Simulation summary

[r²SCAN] Y₂Au₄Al (R-3m, no. 166): ε″ (interband, 0.5 eV) = 64, ε″ (interband, 0.75 eV) = 54, ε″ (interband, 1 eV) = 37, ε″ (interband, 1.25 eV) = 28, ε″ (interband, 1.5 eV) = 21, ε″ (interband, 2 eV) = 13
[r2SCAN+rVV10] Cs₃Hg₂CdBr₉ (P-3m1, no. 164): mean Bader charge on cesium atoms = 0.87 e, mean Bader charge on mercury atoms = 0.78 e, mean Bader charge on cadmium atoms = 1.08 e, mean Bader charge on bromine atoms = -0.58 e